Calculated properties

ordered CaSe<sub>0.5</sub>S<sub>0.5</sub> (P4/nmm) | r2SCAN | m<sub>h</sub> (∥ ab): 0.61 mₑ | c-axis hole effective mass: 1.6 mₑ